Calculated properties

## [Zn(H2O)6]²⁺ + SO4²⁻ = [Zn(SO4)(H2O)5] + H2O (aqueous), ligand, in any protonation state: sulfate
DLPNO-CCSD(T)/CBS//B3LYP-D4 plus ωB97M-V/SMD solvation with no outer waters results
remark: the same calculation in ωB97M-V/SMD missed its lab check; the method's mean absolute error on like measurements is 9.5 log units
decadic logarithm of the complexation constant at 25 °C: 10.3

## aqueous Ge–O cleavage reaction between F⁻ and Ge(OH)2F-OSiH3 (a molecular model of the oxide of SiGe), 3 further explicit waters, etchant at 1 mol/L, associative path
PBE0-D3(BJ)/SMD//B3LYP-D4 results
remark: this method missed its lab check; the change with temperature is unreliable
lg(k/s⁻¹) per bond from Eyring theory at 80 °C and c(etchant) = 1 mol/L: 4.6

## AlTi [P4/mmm], unsupported 1.83-nm-thick nanosheet with (001) faces, made, indices of the four-atom cell, 9 atomic layers, both faces Al-terminated, 300 K, current along [1-10], by projection on atomic spheres
r2SCAN results
proportion of the total ballistic conductance G_bal in atomic plane 1 from the top (a plane of aluminum): 1.9 %
proportion of the total ballistic conductance G_bal in atomic plane 2 from the top (a plane of titanium): 18.7 %
proportion of the total ballistic conductance G_bal in atomic plane 3 from the top (a plane of aluminum): 1.2 %
proportion of the total ballistic conductance G_bal in atomic plane 4 from the top (a plane of titanium): 27.5 %
proportion of the total ballistic conductance G_bal in atomic plane 5 from the top (a plane of aluminum): 1.4 %

## a single Ru adatom on Ru(0001) with Bi in a quarter of its top layer
RPBE results
remark: the same calculation in r2SCAN+rVV10 missed its lab check on metal adatoms; the clean slab's structure differs between functionals; the added element's arrangement is assumed
energy change on adsorbing an isolated atom on the surface (negative if bound): -4.426 eV

## isolated neutral Mo–In diatomic system, lowest electronic state found, relative to the separate atoms
scalar-relativistic MP2 results
remark: not checked against measurements
two-body interaction energy at 0.4 Å separation: 5630.3 eV
two-body interaction energy at 0.45 Å separation: 4016.3 eV
two-body interaction energy at 0.5 Å separation: 2969.9 eV
two-body interaction energy at 0.6 Å separation: 1708.2 eV
two-body interaction energy at 0.7 Å separation: 999.3 eV
two-body interaction energy at 0.8 Å separation: 586.4 eV

## amorphous InGaZnO4 of low density (4.75 g/cm³), O atom (of a hydroxyl; neighbours Zn at 2.02 Å (which has 4 O), Zn at 2.12 Å (4 O), In at 2.15 Å (5 O); H at 0.978 Å; 0.98 Å from the defect) at interstitial H (charge +1; as a hydroxyl; nearest metals Zn at 2.3 Å, Zn at 2.4 Å, In at 2.6 Å, Zn at 2.7 Å and Ga at 2.9 Å)
r2SCAN results
remark: not checked against measurements; a learned potential made the glass; without the cell's charged background, about 0.2 eV higher per unit of positive charge; with the core hole its sign may differ
initial-state oxygen 1s core-electron binding energy minus its mean value in the film without defects: 1.17 eV
initial-state contribution to the O 1s binding energy shift, referenced to the same atom with no defect present: 1.92 eV

## Li3Zn2Sn4 [P63/mmc], r2SCAN structure
r²SCAN + SOC results
ρ₀λ product along a (constant mean free path approximation): 27.8 ×10⁻¹⁶ Ω m²
ρλ along the c axis at constant λ: 63.8 ×10⁻¹⁶ Ω m²
ρ×λ figure of merit (constant mean free path, from the isotropic average of the conductivity tensor): 34.2 ×10⁻¹⁶ Ω m²

## B6Ta5 [Cmmm], r2SCAN structure, axes a < c < b
r2SCAN results
⟨vF⟩: 7.29 ×10⁵ m/s